crystal & space group & case & theory & remark & result & measured \\
\hline
beta-MoB2 & R-3m & Co substituting for Mo, 1 in 8 & r2SCAN-L & - & density of states N(E) averaged over approximately EF ± 0.4 eV 0.352 states/eV per atom; spin polarisation of the electronic states near the Fermi level -0.28 %; total spin magnetic moment of the cell 2.028 Bohr magnetons; maximum local spin moment 1.292 Bohr magnetons & - \\
Ti2GaC & R-3m & neutral C interstitial, 64-atom cell, from the pure elements & LDA & doubtful: it includes the strain energy of another functional's geometry & ΔEf 1.31 eV & - \\
hexagonal Zn3Ta (10-11) & P63/mmc, hexagonal & thickness t = 9.4 Å & HSE06 & - & density of states N(E) averaged over approximately EF ± 0.2 eV 0.461 states/eV per atom & - \\
monoclinic ordered WS1.5Se0.5 & P21/m, monoclinic & ultrathin sheet, 2 layers thick & rev-vdW-DF2 & - & electron affinity χ 3.87 eV & - \\
Hf4InGaN2 & P-6m2 & (11-20) surface, 8.0 Å film & PBEsol & - & surface energy γ 2.10 J/m^2 & - \\
L12 Pd3Ti & - & - & HSE06 & - & theoretical electronic band gap 0.00 eV & - \\
monoclinic Si3CSn2 & Cm, monoclinic & - & r2SCAN & - & a-axis lattice constant 12.66 Å; b lattice parameter 3.868 Å; c lattice constant 5.510 Å; mass per unit volume 4.539 g/cm^3; ⟨dNN⟩ 2.147 Å; conventional-cell β 115.2 ° & - \\
tetragonal PtCs3H5 & P4/mbm, tetragonal & substitutional rubidium on the cesium site (14-fold site), 1 in every 12 substituted & SCAN+rVV10 & - & energy of substitution 0.22 eV & - \\
zinc-blende MgTe & - & substitutional chlorine on the tellurium site, 1 in every 16 substituted & HSE06 & doubtful: it includes the strain energy of another functional's geometry & energy of substitution 1.06 eV & - \\
tetragonal Pd2NbZr3 (101) & P4/mmm, tetragonal & thickness t = 12.7 Å & r2SCAN+D3(BJ) & - & work function 3.89 eV & - \\
CaPdAgSi2 & I-4m2 & (100) surface, 10.5 Å film & PBEsol & - & surface energy γ 1.23 J/m^2 & - \\
hexagonal ordered GaTe0.5Se0.5 & P63mc, hexagonal & ultrathin sheet, 1L nanosheet & HLE16 & doubtful & electron affinity χ 5.23 eV & - \\
monoclinic ordered Mo0.5W0.5SSe & P2/m, monoclinic & - & LDA & doubtful: it includes the strain energy of another functional's geometry & formation energy -0.87 eV per atom & - \\
rhombohedral Ir3Ta2Mg2 & R-3m, rhombohedral & neutral vacant iridium site (14-fold site), 28-atom supercell, elemental reference states & SevenNet-0 (machine-learned potential) & - & ΔEf 2.00 eV & - \\
tetragonal AgCaAsO4 & I-4, tetragonal & - & MACE-MPA-0 (machine-learned potential) & - & stiffness matrix element C44 9.45 GPa; Poisson's ratio (Hill) 0.404; longitudinal sound velocity vl (polycrystalline) 4.017 km s⁻¹; shear sound speed (polycrystalline) 1.610 km s⁻¹; Debye temperature ΘD from the average sound velocity 203.4 K & - \\
rhombohedral OsCoF6 (11-20) & R-3, rhombohedral & thickness t = 7.8 Å & HISS & - & magnetic moment 0.79 Bohr magnetons per atom & - \\
MgGeP2 & I-42d & - & HSE06 & - & theoretical largest energy gap near the Fermi level 2.098 eV; theoretical HOMO-LUMO gap 2.098 eV & MgGeP2 (sphalerite, F-43m): band gap = 2.0 eV \\
tetragonal InPtMg2Sr & I4mm, tetragonal & substitutional mercury on the indium site, 1 in every 5 substituted & r2SCAN+SOC & doubtful: it includes the strain energy of another functional's geometry & energy of substitution -0.31 eV & - \\
tetragonal TiCs2Br5I & I4mm, tetragonal & - & HSE06 & - & a-axis lattice constant 7.908 Å; c lattice constant 11.08 Å; mass per unit volume 4.027 g/cm^3; ⟨dNN⟩ 2.855 Å; smallest interatomic separation 2.497 Å & - \\
tetragonal Al4CN2O & I-42m, tetragonal & neutral vacant carbon site, 40-atom supercell, elemental reference states & AM05 & doubtful: it includes the strain energy of another functional's geometry & ΔEf 3.61 eV & - \\
tetragonal RhIr2 (001) & I41/amd, tetragonal & thickness t = 22.9 Å & optB88-vdW & - & theoretical electronic band gap 0.00 eV & - \\
tetragonal Pt2RuSc3 & P4/mmm, tetragonal & neutral vacant scandium site (14-fold site), 24-atom supercell, elemental reference states & LDA & doubtful: it includes the strain energy of another functional's geometry & ΔEf 4.08 eV & - \\
hexagonal ZrO & P-62m & - & r2SCAN & - & a-axis lattice constant 5.284 Å; c lattice constant 3.193 Å; mass per unit volume 6.918 g/cm^3; ⟨dNN⟩ 2.184 Å; smallest interatomic separation 2.144 Å & - \\
tetragonal In8CuAgNi2 & P422, tetragonal & substitutional cobalt on the nickel site (site 2 of 2), 1 in every 4 substituted & HSE06 & doubtful: it includes the strain energy of another functional's geometry & energy of substitution 1.20 eV & - \\
ZnRhY & - & (10-10)-oriented slab, roughly 12 angstroms thick, using the ordered phase's crystallographic axes, outermost rhodium atoms replaced by palladium & HSE06 & - & theoretical electronic band gap 0.00 eV & - \\
Cd4S2SeTe & Amm2 & - & r2SCAN & - & formation energy -0.70 eV per atom & - \\
rhombohedral ordered Ga0.5Al0.5Sb & R3m, rhombohedral & neutral vacant aluminum site (site 2 of 2), 32-atom supercell, elemental reference states & PBEsol & doubtful & ΔEf 2.13 eV & - \\
tetragonal Al8Fe4Lu & I4/mmm, tetragonal & neutral vacant aluminum site (12-fold site), supercell size: 26 atoms & HSE06 & - & density of states N(E) averaged over approximately EF ± 0.4 eV 0.302 states/eV per atom; spin polarisation of the electronic states near the Fermi level -19.46 %; total spin magnetic moment of the cell 18.46 Bohr magnetons; maximum local spin moment 2.596 Bohr magnetons & - \\
KNCO & R3m & (11-20) surface, 12.5 Å film & HISS & - & theoretical electronic band gap 6.18 eV & - \\
orthorhombic Mn5FeGeGa & Amm2, orthorhombic & - & HSEsol & - & magnetic moment 2.45 Bohr magnetons per atom & - \\
cubic Cu7Ge & Fm-3m, cubic & neutral vacant germanium site, 32-atom supercell, Ge-rich conditions & OFR2 & doubtful: it includes the strain energy of another functional's geometry & ΔEf 1.25 eV & - \\
MoFeIr6 & P4/mmm & neutral Fe-on-Ir antisite (next to 2 Fe, 8 Ir and 2 Mo), 32-atom cell & r2SCAN & not the ground state & density of states N(E) averaged over approximately EF ± 0.4 eV 0.697 states/eV per atom; spin polarisation of the electronic states near the Fermi level 11.18 %; total spin magnetic moment of the cell 18.55 Bohr magnetons; maximum local spin moment 3.378 Bohr magnetons & - \\